formula  space group  method  E_form [eV atom⁻¹]  measured
PbW3O9  No. 38  r2SCAN  -2.15  -
Nb2VC2  No. 166  r2SCAN  -0.56  -
K2NiF4-type Ca2GeO4  No. 139  HSE06  -2.52  -
LiCrMoCl7  No. 5  r2SCAN  -1.50  -
SrCaAsCl  No. 166  r2SCAN+rVV10  -1.96  -
CoVMoO6  No. 102  r2SCAN+rVV10  -2.10  -
YPd2Al3  No. 191  r2SCAN  -0.90  -
Lu2CSe  No. 166  r2SCAN+rVV10  -1.44  -
Cs2Tl2SI2  No. 139  r2SCAN+rVV10  -0.98  -
RaBaCo2O6  Pmc21  r2SCAN  -1.89  -
CaLa2S4  No. 122  r2SCAN  -2.49  -
TiB2  I41/amd  r2SCAN  -1.09  TiB2 (AlB2 type, P6/mmm): formation enthalpy = -323.84 kJ/mol (298 K)